Compound & Symmetry & Functional & Remark & Energy of mixing from ZrPtNi4 and ZrPtPd4 in the F-43m structure [meV/atom] \\
\hline
ZrPtNi2Pd2 & #44 & SevenNet-l3i5 (machine-learned potential) & doubtful: the cell and its end members may not have kept one structure & 9.613 \\
ZrPtNi3Pd & #160 & DFT-PBEsol & doubtful: the cell and its end members may not have kept one structure & 14.49 \\